## CsNa<sub>2</sub>VO<sub>4</sub> (space group I-42m)
r2SCAN results
calculated V(dE_g/dV): -0.17 eV
band gap pressure coefficient: 3.9 meV per GPa
calculated volume deformation potential of the minimum direct band gap: -1.27 eV

## SbC<sub>2</sub>F<sub>3</sub> (space group Pm)
r²SCAN+rVV10 results
calculated V(dE_g/dV): -1.11 eV
band gap pressure coefficient: 41.4 meV per GPa
calculated volume deformation potential of the minimum direct band gap: -1.11 eV

## RbScS<sub>2</sub> (space group R-3m)
r²SCAN+rVV10 results
calculated V(dE_g/dV): 1.92 eV
band gap pressure coefficient: -35.3 meV per GPa
calculated volume deformation potential of the minimum direct band gap: -0.52 eV

## AgAlO2 (space group P63/mmc)
r²SCAN+rVV10 results
calculated V(dE_g/dV): -2.86 eV
band gap pressure coefficient: 16.2 meV per GPa
calculated volume deformation potential of the minimum direct band gap: -4.62 eV

## KSc2PS2 (space group R-3m)
r²SCAN+rVV10 results
calculated V(dE_g/dV): 2.46 eV
band gap pressure coefficient: -37.0 meV per GPa
calculated volume deformation potential of the minimum direct band gap: 1.18 eV